With r²SCAN, we obtain for a barium atom occupying an yttrium lattice site (Ba_{Y}) in YAgSe2 (P-421m) (dopant: Ba, 25%) a unit-cell edge length a of 6.968 angstrom, a lattice parameter c of 4.365 angstrom, an average distance from the dopant site to its 6 nearest neighbors of 3.149 angstrom and a per-atom volume change ΔV/V_0 of 7.713 %.
With r2SCAN+D3(BJ), we obtain for a tin atom occupying a platinum lattice site (Sn_{Pt}) in PtTe (R-3m) (dopant: Sn, 12.5%) a unit-cell edge length a of 4.015 angstrom, a lattice parameter c of 20.01 angstrom, an average distance from the dopant site to its 6 nearest neighbors of 2.804 angstrom and a per-atom volume change ΔV/V_0 of 2.149 %.
With r²SCAN, we obtain for TiCo2Al (P4/mmm) a unit-cell edge length a of 4.102 angstrom and a lattice parameter c of 2.916 angstrom.
With r²SCAN, we obtain for an iron atom occupying a cobalt lattice site (Fe_{Co}) (3-fold site) in CoAg (P-3m1) (dopant: Fe, 6.25%) (remark: doubtful: differences from other cells or methods may come from unequal k-meshes, smearings or other settings) a unit-cell edge length a of 2.714 angstrom, a lattice parameter c of 18.04 angstrom, an average distance from the dopant site to its 3 nearest neighbors of 2.369 angstrom and a per-atom volume change ΔV/V_0 of 0.657 %.
Calculations on HfTa3WC5 (I4mm) with r²SCAN yield a unit-cell edge length a of 3.165 angstrom, a lattice parameter c of 22.34 angstrom, a D_calc of 14.32 g/cm3, an average nearest-neighbour interatomic distance of 2.209 angstrom and a smallest interatomic separation of 2.192 angstrom.
With r²SCAN, we obtain for an antimony atom occupying an iridium lattice site (Sb_{Ir}) in LaIrSiN (P4/nmm) (site fraction 1/8) a unit-cell edge length a of 4.013 angstrom, a lattice parameter c of 8.349 angstrom, an average distance from the dopant site to its 4 nearest neighbors of 2.587 angstrom and a per-atom volume change ΔV/V_0 of 1.343 %.
With r²SCAN, we obtain for a molybdenum atom occupying a tungsten lattice site (Mo_{W}) (site 2 of 2) in Ta2W3C5 (Cm) (site fraction 1/9) a unit-cell edge length a of 5.133 angstrom, a lattice constant b of 14.81 angstrom, a lattice parameter c of 2.847 angstrom, an average distance from the dopant site to its 6 nearest neighbors of 2.217 angstrom and a per-atom volume change ΔV/V_0 of -0.031 %.
Calculations on HfTiMnRh (P4mm) with r²SCAN yield a unit-cell edge length a of 3.102 angstrom and a lattice parameter c of 6.249 angstrom.
With r²SCAN, we obtain for Au substituting for Pd (site 2 of 2) in BaPd3Ge (Imma) (1 in 18) a unit-cell edge length a of 5.787 angstrom, a lattice constant b of 9.440 angstrom, a lattice parameter c of 8.035 angstrom, an average distance from the dopant site to its 6 nearest neighbors of 2.748 angstrom and a per-atom volume change ΔV/V_0 of 0.731 %.
Calculations on magnesium sulfide (Cmc21) with HSE06 yield a unit-cell edge length a of 4.026 angstrom, a lattice constant b of 6.977 angstrom, a lattice parameter c of 6.447 angstrom, a D_calc of 2.067 g/cm3, an average nearest-neighbour interatomic distance of 2.448 angstrom and an average bond length from S to its 4 closest atoms of 2.450 angstrom. Experimentally, MgS (cubic, Fm-3m) has a density of 2.68 g/cm³ (theoretical density).
Calculations on Ga6AlAs4Sb3 (Cm) with r²SCAN yield a unit-cell edge length a of 7.196 angstrom, a lattice constant b of 4.155 angstrom and a lattice parameter c of 23.86 angstrom.
With r²SCAN, we obtain for Ba3SrAu8Al4Sn4 (I4mm) (remark: doubtful: the k-mesh, or the interpolation on it, may be too coarse) a unit-cell edge length a of 6.607 angstrom and a lattice parameter c of 22.07 angstrom.